At the LAK on r2SCAN geometries level, an O atom (bonded to 3 Ga; 2.28 Å from the defect) at interstitial H (charge -1; as H on metal; nearest metals Ga at 1.6 Å, Ga at 1.8 Å, Ga at 2.8 Å, Ga at 2.8 Å and Ga at 3.0 Å) in amorphous-phase Ga2O3 (remark: such values missed their lab check; a learned potential made the glass; usually not the lowest form at this charge; includes a lasting rearrangement of the glass) shows a ¹⁷O quadrupole coupling constant (C_Q) of 3.84 MHz.